Calculated properties

Zr₉S₂(001)/bcc W(100), coincidence cell 2 was studied in r2SCAN+rVV10, where its work of separation equals 5.21 J/m², its shortest distance across equals 2.71 Å and its contact potential equals -0.743 eV.
Within r2SCAN+rVV10, I41/amd BaCu2O2(100) on P63/mmc WSe2(0001) is found to have a work of separation of 0.529 J/m², a shortest distance across of 2.44 Å and an interface dipole of -0.428 eV.